DFT results

At the RPBE//r2SCAN+rVV10 level, the reaction O-SnCl3* + NH3 → O-SnCl2(NH2)* + HCl (co-reactant's ligand exchange; following O-H* + SnCl4 → O-SnCl3* + HCl; the grafted Sn is bonded to one O of the surface) on α-cristobalite SiO2(101) surface with 4.9 single silanol groups/nm² (1.63 nm² cell) (remark: not checked against measurements) shows a pre-reaction adsorption energy (negative = energetically favorable) of -0.97 eV, an overall reaction energy ΔE (isolated reactants → isolated products) of 0.33 eV, a reaction energy from separated reactants to separated products at the most favorable site found of 0.32 eV, an energy change on going from infinitely separated reactants to surface-bound products, before any desorb of 0.21 eV and a desorption energy of the gas-phase product of 0.13 eV.
According to r2SCAN+rVV10, the etch step (*Si)2(*SiH)Si(NH2) + HCl(g) → (*Si)2SiCl(NH2) + *SiH2 (HCl breaking the Si-Si dimer bond) on Si(100)-2×1 with each dimer capped by one NH2 and one H and all NH2 aligned along one side of the row (1.18 nm² cell) (remark: not checked against measurements; a proton is already shared or passed in the adsorbed state) has an energy of adsorption before reaction (negative = favourable) of -0.94 eV.
At the r2SCAN+rVV10 level, the etch step (*Ge)(*GeH)2Ge(NH2) + HF(g) → (*Ge)(*GeH)GeF(NH2) + *GeH2 (HF breaking the Ge-Ge chain bond) on H-terminated Ge(110) (one H per surface Ge atom) (1.36 nm² cell) (remark: not checked against measurements) shows an energy of adsorption before reaction (negative = favourable) of -0.63 eV, an E_rxn (product minus isolated reactants) of 0.70 eV and a reaction energy at the most favourable site found (product relative to separated reactants) of 0.51 eV.
At the r2SCAN+rVV10 level, the etch step (*N)2SiF2 + COF2(g) → (*N)SiF3 + *N(COF) (COF2 breaking the Si-N back bond; once the site has reacted with 1 HF; the site also has a dative bond to *NH2) on β-Si3N4(0001) with 6.0 F and 6.0 NH per nm² (1.50 nm² cell) (remark: not checked against measurements) shows an energy of adsorption before reaction (negative = favourable) of -0.31 eV and an E_rxn (product minus isolated reactants) of 0.09 eV.